At the BEEF-vdW on rev-vdW-DF2 geometries level, an ordered monolayer of the carboxylic acid C11H5F17O2 (R-COOH → RCOO* + ½ H2, R = 1H,1H,2H,2H-perfluorodecyl) on clean Ti(0001) (2.25 molecules/nm², 1 per cell) (remark: not checked against measurements; r2SCAN+rVV10's magnetism here may be an artefact) shows a substrate work function before coating of 4.53 eV.